First-principles data

crystal, space group, system, measured, theory, remark, result
zinc-blende gallium bismide, -, in the GaSb lattice, -, r2SCAN meta-GGA, -, average DOS within approximately ±0.2 eV of the Fermi level 0.024 states/eV per atom
Ti6AlSiC4, P-6m2, -, -, revPBE, -, mean atomic volume 12.6 Å3/atom
B2 TiAu, Pm-3m, -, -, MACE-MPA-0 (machine-learned potential), without LO-TO splitting, highest optical phonon frequency at Γ 121 cm^-1
rock-salt InP, Fm-3m, -, "InP (F-43m): shear modulus 34 GPa; InP (zincblende, F-43m): Young's modulus 93.8 GPa (isotropic polycrystal average)", PET-OMAD-S (machine-learned potential), -, modulus of rigidity (Hill average) 37.85 GPa; VRH-averaged elastic modulus E 98.11 GPa; E − E_ZB 182.9 meV per atom